DFT results

According to PBEsol, SrCaPtCuAl4 in C2 (C2 order) has a volume of 20.2 Å³ per atom.